First-principles data

We ran r2SCAN-L on Ti4MoAl3 in P4/mmm, #123 and found that its V/N is 15.9 Å³ per atom. We ran DFT (PBEsol) on CsMg4N2As in P4/mmm and found that its enthalpy of formation is -0.45 eV per atom. When BaSrCa4P2Bi2 in P4mm (P4mm order with 0% unlike pairs) is calculated with DFT (r2SCAN), the energy relative to the ordered I4mm structure is -2.756 meV per atom. We ran DFT (r2SCAN) on Hg2SnSiAs4 in Fmm2 and found that its electronic density of states near the Fermi level (within about 0.4 eV) is 0.129 states/eV per atom. When Na2ZnSnSe4 in I-42m, #121 is calculated with MS-PBEl (remark: doubtful), the electron effective mass m* is 0.23 m_0. We ran DFT (PBEsol) on MnTeS2 in R-3m, #166 (-1% biaxial strain in the (0001) plane) and found that its lattice strain perpendicular to the (0001) planes is 0.591 %. When LuZr4TiGe4 in P4/m, #83 is calculated with optB86b-vdW, the electronic density of states near the Fermi level (within about 0.2 eV) is 0.958 states/eV per atom. When Cu4ZnCdSi2S4Se4 in P1 (+0.5% uniaxial strain along [010]) is calculated with DFT (r2SCAN), the V/N is 20.1 Å³ per atom.